DFT results

DFT-PBEsol predicts that the (11-20) surface of rhombohedral zinc silicon nitride in #166 (slab thickness = 8.5 Å) has a ⟨dNN⟩ of 1.847 Å, a film thickness measured between the outermost atomic centers of 7.764 Å and a smallest interatomic separation of 1.735 Å.
DFT-PBE predicts that a (100)-oriented film of tantalum trialuminide (about 8 Å thick, with gallium in place of the outermost aluminum) has a ⟨dNN⟩ of 2.724 Å, a thickness t measured between outermost atomic centres of 6.059 Å and a substituent–host nearest-neighbor distance in the film of 2.731 Å.
DFT-PBEsol gives the (010) surface of monoclinic tantalum vanadium carbide (Ta2VC3) in #15 (slab thickness = 9.3 Å) a ⟨dNN⟩ of 2.106 Å, a film thickness measured between the outermost atomic centers of 7.781 Å and a smallest interatomic separation of 1.998 Å.
DFT-PBEsol gives the (0001) surface of rhombohedral rhodium(III) oxide in #167 (slab thickness = 6.9 Å) a ⟨dNN⟩ of 1.962 Å, a film thickness measured between the outermost atomic centers of 5.643 Å and a smallest interatomic separation of 1.909 Å.
DFT-PBEsol gives the (110) surface of monoclinic Cr3Te4 (slab thickness = 7.5 Å) a ⟨dNN⟩ of 2.632 Å, a film thickness measured between the outermost atomic centers of 6.289 Å and a smallest interatomic separation of 2.593 Å.
DFT-PBEsol predicts that the (100) surface of orthorhombic palladium gallium antimonide (Pd2GaSb) in #31 (slab thickness = 3.7 Å) has a ⟨dNN⟩ of 2.454 Å, a film thickness measured between the outermost atomic centers of 2.682 Å and a smallest interatomic separation of 2.390 Å.
rev-vdW-DF2 gives an ultrathin sheet of orthorhombic ordered Sn0.5Ge0.5Se in #26 (number of layers: 1) a ⟨dNN⟩ of 2.625 Å, a thickness t measured between outermost atomic centres of 2.703 Å, a lattice parameter a of 4.090 Å and a b-axis lattice constant of 4.397 Å.
DFT-PBE predicts that the (001) surface of monoclinic MnCu5 intermetallic in #10 (slab thickness = 12.7 Å) has a ⟨dNN⟩ of 2.570 Å, a film thickness measured between the outermost atomic centers of 10.60 Å and a smallest interatomic separation of 2.559 Å.
DFT-PBEsol gives the (11-20) surface of rhombohedral rhodium trifluoride in #167 (slab thickness = 4.9 Å) a ⟨dNN⟩ of 1.919 Å, a film thickness measured between the outermost atomic centers of 4.508 Å and a smallest interatomic separation of 1.867 Å.
DFT (LDA) predicts that the (100) surface of tetragonal bismuth oxytelluride in #139 (slab thickness = 3.9 Å) has a ⟨dNN⟩ of 2.294 Å, a film thickness measured between the outermost atomic centers of 1.938 Å and a smallest interatomic separation of 2.088 Å.
DFT-PBEsol predicts that the (110) surface of monoclinic Li2ScAg2 intermetallic in #12 (slab thickness = 10.4 Å) has a ⟨dNN⟩ of 2.677 Å, a film thickness measured between the outermost atomic centers of 10.74 Å and a smallest interatomic separation of 2.565 Å.
DFT-PBE predicts that an ultrathin sheet of Mg2Sb2Se5S has a ⟨dNN⟩ of 2.520 Å, a thickness t measured between outermost atomic centres of 3.672 Å, a lattice parameter a of 6.678 Å, a b-axis lattice constant of 11.63 Å, a mean nearest-neighbour (NN) distance of selenium for a coordination number of 3 of 2.716 Å and a mean nearest-neighbour (NN) distance of sulfur for a coordination number of 3 of 2.567 Å.
DFT (LDA) predicts that the (100) surface of monoclinic GaAlO3 (slab thickness = 17.3 Å) has a ⟨dNN⟩ of 1.830 Å, a film thickness measured between the outermost atomic centers of 15.53 Å and a smallest interatomic separation of 1.798 Å.
DFT-PBEsol gives the (010) surface of monoclinic cadmium mercury zinc selenide (CdHg4ZnSe6) in #8 (slab thickness = 19.2 Å) a ⟨dNN⟩ of 2.549 Å, a film thickness measured between the outermost atomic centers of 17.61 Å and a smallest interatomic separation of 2.419 Å.
DFT-PBE predicts that the (100) surface of TaWGe2Si2 in C2/m (8.2 Å film) has a ⟨dNN⟩ of 2.609 Å, a film thickness measured between the outermost atomic centers of 6.951 Å and a smallest interatomic separation of 2.524 Å.
DFT-PBE gives the (100) surface of CoP2 in P21/c (10.1 Å film) a ⟨dNN⟩ of 2.183 Å, a film thickness measured between the outermost atomic centers of 8.147 Å and a smallest interatomic separation of 2.151 Å.